| Crystal | System | Method | Remark | Result |
|---|---|---|---|---|
| bare TiN(100) | reaction [I]* + Ru(EtCp)2 → EtCp* + [I]Ru(EtCp)* (Ru(EtCp)2 = bis(ethylcyclopentadienyl)ruthenium) at a full inhibitor layer of iodoethane (bound by EtI → C2H5* + I*; 1.7 per nm²), less one molecule per cell,, 1.78 nm² cell, gas at 10 Pa | transition-state theory on optB88-vdW//r2SCAN+rVV10 | not checked against measurements; the product can fall back, so it assumes a further step that takes 1 s; with estimated vibrations | log10 of the site-normalized net reaction rate in s⁻¹ at 150 °C, with competing channels neglected -12.2; log10 of the site-normalized net reaction rate in s⁻¹ at 250 °C, with competing channels neglected -9.9; log10 of the site-normalized net reaction rate in s⁻¹ at 350 °C, with competing channels neglected -10.1 |
| bare Cu(111) slab | reaction [C4H9S]* + Si(NCO)4 → NCO* + [C4H9S]Si(NCO)3 at a full inhibitor layer of butanethiol (bound by BuSH → C4H9S* + ½ H2; 6.1 per nm²), less one molecule per cell,, at a gas pressure of 10 Pa, in a 1.48 nm² simulation cell | transition-state theory on rev-vdW-DF2//r2SCAN+rVV10 | not checked against measurements; with estimated vibrations | log10 of the site-normalized net reaction rate in s⁻¹ at 150 °C, with competing channels neglected -21.9; log10 of the site-normalized net reaction rate in s⁻¹ at 250 °C, with competing channels neglected -18.1; log10 of the site-normalized net reaction rate in s⁻¹ at 350 °C, with competing channels neglected -15.5 |
| low-cristobalite SiO2(101) carrying 4.9 Si-H moieties per nm² | reaction Si-H* + Hf(NEtMe)4 → Si-Hf(NEtMe)3* + HNEtMe (Hf(NEtMe)4 = tetrakis(ethylmethylamido)hafnium), at a gas pressure of 10 Pa, in a 1.63 nm² simulation cell | transition-state theory on ωB97M-V//r2SCAN+rVV10 | r2SCAN+rVV10 missed its lab check on sticking probabilities; with estimated vibrations | log10 of the site-normalized net reaction rate in s⁻¹ at 150 °C, with competing channels neglected -14.5; log10 of the site-normalized net reaction rate in s⁻¹ at 250 °C, with competing channels neglected -12.9; log10 of the site-normalized net reaction rate in s⁻¹ at 350 °C, with competing channels neglected -11.8; log10 of the site-normalized net reaction rate in s⁻¹ at 450 °C, with competing channels neglected -11.0 |
| bare W(110) slab | reaction MoF6 → MoF5* + F* at a full inhibitor layer of butanal (bound by butanal → C4H7O* + ½ H2; 4.0 per nm²), at a gas pressure of 10 Pa, in a 1.48 nm² simulation cell | transition-state theory on optB88-vdW//r2SCAN+rVV10 | not checked against measurements; from a constrained structure, not a true saddle; the adsorbed precursor is ionized, so this holds only at about one per cell; the product can fall back, so it assumes a further step that takes 1 s; the top may be a constrained point on the way into the layer; with estimated vibrations | log10 of the site-normalized net reaction rate in s⁻¹ at 250 °C, with competing channels neglected 0.0; log10 of the site-normalized net reaction rate in s⁻¹ at 400 °C, with competing channels neglected -2.8; log10 of the site-normalized net reaction rate in s⁻¹ at 550 °C, with competing channels neglected -4.6 |